DFT results

ordered GeAs0.25P0.75 [No. 107] by DFT (PBEsol) → DOS near EF (about ±0.4 eV) 0.238 states/eV per atom, G_VRH 58.15 GPa, isotropic Young's modulus in the Voigt–Reuss–Hill (VRH) scheme 141.8 GPa, elastic modulus C11 243.1 GPa, elastic modulus C12 27.17 GPa, elastic modulus C13 22.59 GPa
V3GeS8 [No. 71] by DFT (PBEsol) → DOS near EF (about ±0.4 eV) 0.653 states/eV per atom, spin polarization around the Fermi energy 8.57 %, ω_max(Γ) of the simulation cell 441.8 cm^-1, largest single-site spin moment (m_max) 0.473 Bohr magnetons
HfTiNbGa [No. 35] by r2SCAN meta-GGA → DOS near EF (about ±0.4 eV) 1.000 states/eV per atom
CaYIr4 [No. 216] by DFT (PBEsol) → DOS near EF (about ±0.4 eV) 0.785 states/eV per atom